| crystal | space group | system | functional | result |
|---|---|---|---|---|
| NaCN4H3O | Pmma | sheet, 1 layer | HSE06+D3 | geometric thickness (center to center of the outermost atoms) 5.034 Å; unit-cell edge length a 5.899 Å; lattice constant b 6.122 Å |
| AlGaS3 | - | neutral Ga antisite on the Al site (Ga_Al) in a sheet, 20-atom cell | DFT-HSE06 | geometric thickness (center to center of the outermost atoms) 6.794 Å; average outward breathing displacement of the defect's nearest neighbours 0.035 Å; greatest distance moved by any host atom 0.055 Å |
| PdGeSe4 | - | neutral missing Pd atom (v_Pd) in a sheet, 36-atom cell | DFT-r2SCAN | geometric thickness (center to center of the outermost atoms) 3.019 Å; average outward breathing displacement of the defect's nearest neighbours 0.144 Å; greatest distance moved by any host atom 0.250 Å |
| VHfS2Se2 | - | neutral missing S atom (Va_S) (next to 1 Hf and 2 V) in a sheet, 36-atom cell | DFT-PBEsol | geometric thickness (center to center of the outermost atoms) 3.229 Å; average outward breathing displacement of the defect's nearest neighbours 0.472 Å; greatest distance moved by any host atom 0.484 Å |
| HBiSe2O6 | - | neutral Se vacancy (site 1 of 2) in a sheet, 30-atom cell | DFT-HSE06 | geometric thickness (center to center of the outermost atoms) 5.211 Å; average outward breathing displacement of the defect's nearest neighbours -0.359 Å; greatest distance moved by any host atom 1.354 Å |